the gas-phase ligand exchange Mo(CH2CHCH2)Cp(CO)2 + Al(CH3)3 → Mo(CH3)Cp(CO)2 + Al(CH2CHCH2)(CH3)2 was studied in r²SCAN-D4//ωB97X-D3(BJ) (remark: not checked against measurements), where its reaction enthalpy at 298 K equals 150.8 kJ/mol.
Within rev-vdW-DF2//r²SCAN+rVV10, CO adsorbed on the graphite(0001) surface (0.77 intact molecules per nm²) is found to have an adsorption energy (negative if bound) of -0.13 eV.
the reaction Cu(hfac)(cod)* → Cu(CF3C(O)CC(CF3)O)(cod)* + H* on Al-terminated θ-CuAl2(001) precovered with 3.8 C2H5 per nm² (1.83 nm² cell, cod: 1,5-cyclooctadiene, hfac: hexafluoroacetylacetonate) was studied in RPBE//rev-vdW-DF2 (remark: the surface itself rearranges; the layer rearranges into a higher form than its reference, and a lower one may exist), where its energy of the transition state relative to the gas-phase reactant equals 3.86 eV.
Within GGA-PBEsol, Ru diffusion along the Σ5 (210)[001] symmetric tilt grain boundary in fcc Rh (remark: the same calculation in r2SCAN missed its lab check; not relaxed in its magnetic state) is found to have a migration barrier of the pair of substitutional Ru and a vacancy on Rh sites (along [001]) of 1.37 eV.
An O atom (bonded to 2 Zr at 1.98 to 2.03 Å with an angle of 139°; 5.3 Å from the defect's centre; 5.2 Å into the amorphous ZrO2 from the other interface) at an O vacancy (charge +1; spin moment 1 μB; 1.8 Å into the amorphous ZrO2 from the interface) in a stack of ZrO₂ on Al₂O₃ (both amorphous) was studied in PBEsol ΔSCF on HSE06 geometries (remark: atoms' shifts narrowly missed their lab check; one small model of the interface), where its initial-state part of the O 1s shift (relative to the mean line inside the amorphous ZrO2 without the defect) equals -0.08 eV and its final-state (screening) part of the O 1s shift (relative to the mean line inside the amorphous ZrO2 without the defect) equals -0.13 eV.
Within r²SCAN+rVV10, one H2 molecule in amorphous HfAl2O5 (at one cell's bottleneck, in a ring of 3 Al, 2 Hf and 5 O atoms, centred 1.85 Å from the nearest atom of the undisturbed glass, closest contact H to O 1.79 Å) (remark: a learned potential made the glass; for the intact gas, which may also react with the glass) is found to have a length of the hop over the barrier of 3.9 Å, a largest net move of an atom of the glass in the hop over the barrier of 0.2 Å, a barrier of that single hop from its shallower side (at coarser settings) of 1.12 eV and a barrier of that single hop from its deeper side (at coarser settings) of 1.25 eV.
the second transition state in the aqueous cleavage of the Ge-O bond of Ge(GeH3)(OH)2-OGeH3 (a cluster model of germanium's native oxide) by HF (3 further explicit waters, etchant at 1 mol/L, associative path; at this point: 2 H transfers) was studied in B3LYP-D4/C-PCM, where its Ge-O distance (bond to the leaving group) equals 1.818 Å and its magnitude of the imaginary frequency equals 626 cm-1.
NH₂O⁻-mediated scission of the Si–Sb bond in SiH₂(OH)–SbH₂ in water (Si:Sb cluster model) (plus 3 explicit H2O, etchant conc. 1 M, proceeding associatively) was studied in ωB97M-V/SMD//B3LYP-D4 (remark: this method missed its lab check; the change with temperature is unreliable), where its Gibbs energy barrier at 80 °C (largest rise from the reactants or any minimum reached first) equals 37.2 kJ/mol and its log10 of the Eyring rate per bond in s⁻¹ (80 °C, 1 mol/L of etchant) equals 7.4.
the aqueous oxidation of the Si-Si bond of Si(OSiH3)(SiH3)(OH)-SiH3 (a cluster model of silicon with oxygen) by peracetic acid (extra explicit H2O: 3, etchant: 1 mol/L, reaction type: multistep oxidation) was studied in ωB97M-V/C-PCM//B3LYP-D4 (remark: this method missed its lab check), where its Gibbs energy of the intermediate relative to the separated reactants (adduct, 25 °C) equals 69.2 kJ/mol and its Gibbs energy of the second transition state relative to the separated reactants (Si-O forms, Si-Si breaks and O-O breaks, 25 °C) equals 88.4 kJ/mol.
Within HSE06 on r²SCAN+rVV10 geometries, t-Hf₀.₅Zr₀.₅O₂:Er (P42/nmc) with 6.25% Er on the cation sublattice and 1.56% charge-compensating V_O on the O sublattice (on a (001) polar-phase template at -2% epitaxial strain, in its own energetically favored orientation, one Hf₁₅Zr₁₅Er₂O₆₃ quasirandom configuration) (remark: the same calculation in r2SCAN+rVV10 missed its lab check) is found to have an energy relative to the polar Pca21 film of 10.9 meV per formula unit.
Within RPBE ΔSCF on r²SCAN+rVV10 geometries, a C atom (bonded to 3 H and N; one of 6 alike) of intact adsorbed ZrCp(NMe2)3 on adsorbate-free W (110) facet (adsorbed at an areal density of 0.88/nm²) (remark: its lab check passed, but had no case like this; partly dissociated, with a bond stretched by over 18%) is found to have a core-level C 1s binding energy (from the Fermi level, calibrated to one measured line) of 285.52 eV.
Within HSE, the Zr-N pair (Zr_Hf–N_O) in o-HfO₂ in Pca2₁, orthorhombic (charge 0, spin 1/2, on the O site with 3 Hf at a mean 2.10 Å, about C1 symmetry, nucleus: O with 4 Hf at 2.13 to 2.24 Å, 2.78 Å from the atom with the most spin) (remark: the electron may be partly the host's own) is found to have a net p spin on the atom (in its PAW sphere) of 0.019 electrons.
Within r²SCAN, substitutional Y on the Zr site (Y_Zr) in hafnium zirconium oxide HfZrO₄ in Pc, monoclinic (net magnetization 1 μB (q = 0), 0 μB (q = -1)) (remark: the same atoms are lower as another defect; the host also self-traps holes; such energies were too low in their lab check) is found to have a vertical photoionization energy (hole release from charge 0) of 0.90 eV.
The band of the O-H stretch of weakly hydrogen-bonded OH bonded to Si (the lower in wavenumber of 2 such; one mode per cell) at the reacting site before the step O-HfI3* + H → O-HfI2* + HI (earlier: HfI4 binds at O-H and loses I as HI) on Q³ α-cristobalite SiO₂(101) surface (4.9 SiOH nm⁻²) (1.6 nm² supercell) was studied in r²SCAN+rVV10 (remark: such values missed their lab check in r2SCAN+rVV10), where its harmonic wavenumber equals 3617 cm-1 and its harmonic wavenumber with D in place of H equals 2635 cm-1.
Within PBEsol on rescaled r²SCAN geometries, the V_C–Ar complex in tantalum carbide TaC in Fm3̄m, cubic (Ar coordinated by 6 Ta and 12 C) (remark: not checked against measurements; the small cell strains the interstitial, raising its energy) is found to have a binding energy of interstitial Ar to the vacancy (positive if they attract, without zero-point energy) of 4.85 eV and a binding energy of interstitial Ar to the vacancy (positive if they attract, with zero-point energy from r2SCAN) of 4.87 eV.
An ordered monolayer of the thiol C12H23F3S (R-SH → RS* + ½ H2, R = 12,12,12-trifluorododecyl) on clean TiN(100) surface (surface density 3.74 molecules per nm², 1 in each cell) was studied in optB88-vdW on rev-vdW-DF2 geometries (remark: not checked against measurements), where its reaction energy per molecule (from the uncoated surface and the gas, negative if favourable) equals -2.59 eV.
Within r²SCAN+rVV10, the etch step F2(g) → F (on the site's neighbour Si) + F (on the site's own Si), with the surface's Si-Si (the named bond) parted (the first reaction of F2 near the Si-Si back bond of (*GeH)(*Si)2SiH) on H-covered Si₀.₅Ge₀.₅(100) surface (2×1, 1 H on each dimer atom) (near the site: one Si that starts bonded to Si at 2.35, Si at 2.36, Si at 2.40 and Ge at 2.41 Å, 1.22 nm² cell) (remark: one random arrangement of the alloy) is found to have a change in the cell's outward dipole (with the products adsorbed, from the surface before the step) of -0.17 e Å.
Within HSE, the Si-B pair (Si_N–B_Si) in beta-Si₃N₄ (N site with Si coordination number 3 and average bond distance 1.74 Å, supercell moment 1 μB for charge -1, 0 μB for charge -2, metastable atomic arrangement for charge -1) (remark: one charge is never the lowest (negative U); the same atoms are lower as another defect; such values missed their lab check) is found to have a relaxation energy (charge -1, from the geometry of charge -2) of 0.96 eV, a Huang Rhys factor (charge -1, from the geometry of charge -2) of 28, an effective phonon energy (charge -1, along the -1/-2 configuration coordinate) of 29 meV, a relaxation energy (charge -2, from the geometry of charge -1) of 0.96 eV, a Huang Rhys factor (charge -2, from the geometry of charge -1) of 26 and an effective phonon energy (charge -2, along the -1/-2 configuration coordinate) of 31 meV.
Substitutional Mg on the Al site (Mg_Al) in theta-Al₂O₃ in C2/m, monoclinic (charge +1, spin 1, on the Al site with 6 O at a mean 1.93 Å, about Cs symmetry, nucleus: O with 3 Al at 1.77 to 1.87 Å, 2.62 Å from the atom with the most spin, mean of 2 alike) was studied in DD-PBE0 on HSE06 geometries, where its isotropic ¹⁷O hyperfine coupling a equals -5.69 MHz, its axial ¹⁷O hyperfine coupling b (A∥ = a + 2b) equals -4.29 MHz, its quadrupole coupling eQVzz/h of ¹⁷O equals 4.03 MHz and its net spin on the atom (in its Voronoi cell) equals 0.046 electrons.
decomposition of SiF₄* to SiF₃* + F* on Ru/Si-terminated RuSi(110) in the CsCl structure type, preloaded with 14.4 Si/nm² (0.97 nm² surface supercell) was studied in RPBE//rev-vdW-DF2 (remark: not checked against measurements; the surface itself rearranges), where its reaction energy (each species adsorbed separately) equals -0.20 eV.
the Al(CH₃)₂Cl·CH₃CH(CH₃)OH adduct preceding gas-phase protolysis to Al(CH₃CH(CH₃)O)(CH₃)Cl and CH₄ (S = 0) was studied in ωB97X-D3(BJ), where its entropy at 298 K and 1 bar relative to the separated reactants equals -174.5 J/(mol K) and its total Hirshfeld charge on the first reactant's atoms equals -0.31 e.
Substitutional vanadium on the Ge site in rutile GeO₂ in P4₂/mnm, tetragonal (energetically preferred configuration in each charge state) was studied in DD-r²SCAN (remark: not checked against measurements), where its relaxation volume (charge 0) equals 1.5 Å³.
The Ga-B pair (Ga_As–B_Ga) in zinc-blende GaAs in F4̄3m, cubic (charge -1, spin 1/2, about Cs symmetry, nucleus: As with 4 Ga at 2.46 Å, 8.01 Å from the atom with the most spin, mean of 2 alike) was studied in r²SCAN on HSE06 geometries (remark: rough, as it's sensitive to the k-mesh), where its quadrupole coupling eQVzz/h of ⁷⁵As equals -8.15 MHz.
Within RPBE//rev-vdW-DF2, Si₃H₈(ads) → SiH₃SiH₂SiH₂(ads) + H(ads) on Si-terminated RhSi(011), MnP structure with axes b < a < c, at an F precoverage of 10.1 nm⁻² (1.58 nm² surface supercell) (remark: the layer has a lower arrangement that the search missed; the surface itself rearranges; counts from the reactant's rearranged layer; may include a further rebuilding of the surface; a lower path, on which other bonds change too, may exist; the barrier may be too low, as DFT didn't follow the whole path; any barrier to entering the layer is left out; DFT didn't follow the whole path) is found to have an energy of the transition state relative to the gas-phase reactant of 0.92 eV.